First-principles data

wurtzite ZnO (#186), silver-nitrogen pair (Ag_Zn–N_O), charge -1, spin 1/2, about C3v symmetry, nucleus: O with 4 Zn at 1.95 to 2.02 Å, 3.08 Å from the atom with the most spin, mean of 3 alike by HSE06 => net p spin on the atom (in its PAW sphere) 0.014 electrons
ferroelectric orthorhombic HfO2, nitrogen-nitrogen pair (N_O–N_O), charge -1, spin 1/2, on the O site with 3 Hf at a mean 2.10 Å and the O site with 4 Hf at a mean 2.18 Å, about C1 symmetry, nucleus: O with 3 Hf at 2.05 to 2.13 Å, 2.81 Å from the atom with the most spin by HSE06 (remark: this charge is never the stable one; the electron may be partly the host's own) => net p spin on the atom (in its PAW sphere) 0.019 electrons
alpha-Al2O3, gallium-yttrium pair (Ga_Al–Y_Al), charge -1, spin 1/2, about C1 symmetry, nucleus: O with 3 Al at 1.82 to 2.01 Å, 2.27 Å from the atom with the most spin by HSE06 (remark: this charge is never the stable one) => net p spin on the atom (in its PAW sphere) 0.039 electrons
bixbyite In2O3, chromium at the indium position (Cr_In), charge +2, spin 1/2, on the In site with 6 O at a mean 2.19 Å, about C2 symmetry, nucleus: O with 1 Cr at 1.73 Å and 2 In at 2.38 to 2.49 Å, 1.73 Å from the atom with the most spin, mean of 2 alike by HSE06 => net p spin on the atom (in its PAW sphere) -0.087 electrons